{"compound": "α-cristobalite SiO2(101) with 4.9 single silanols per nm²", "system": "reaction O-Sn(NMe2)2(OH)* + H2O → O-Sn(NMe2)(OH)2* + HNMe2 (co-reactant's ligand exchange; following O-H* + Sn(NMe2)4 → O-Sn(NMe2)3* + HNMe2 and then O-Sn(NMe2)3* + H2O → O-Sn(NMe2)2(OH)* + HNMe2; the grafted Sn is bonded to one O of the surface), 1.63 nm² cell", "method": "r²SCAN+rVV10", "remark": "charges from the smooth valence density", "q_Bader(reacting Sn) at the TS [e]": 2.34, "q_Bader(reacting N) at the TS [e]": -1.21}
{"compound": "hydroxylated rutile-SnO₂(110) carrying 4.7 terminal OH nm⁻² and 4.7 bridging OH nm⁻²", "system": "reaction O-SnBr3* + H2O → O-SnBr2(OH)* + HBr (co-reactant's ligand exchange; following O-H* + SnBr4 → O-SnBr3* + HBr; the grafted Sn is bonded to one O and one OH of the surface), surface cell area 1.29 nm²", "method": "r²SCAN+rVV10", "remark": "sensitive to the slab's thickness", "net Bader charge of the reacting Sn atom at the saddle point [e]": 2.21, "net Bader charge of the reacting Br atom at the saddle point [e]": -0.47, "net Bader charge of the reacting O atom at the saddle point [e]": -1.20, "net Bader charge of the reacting H atom at the saddle point [e]": 0.39}